With HSE06, we obtain for Sb on Ga's site in zinc-blende GaP in F-43m (charge -1, spin 1/2, about C3v symmetry, nucleus: P with 3 Ga at 2.33 to 2.34 Å, 2.99 Å from the atom with the most spin) (remark: the isotropic part lacks core polarization) a ³¹P HFC A_xx (principal value of smallest magnitude) of 566 MHz, a median-magnitude eigenvalue of A(³¹P) of 566 MHz and a ³¹P principal hyperfine coupling constant (largest in magnitude) of 654 MHz.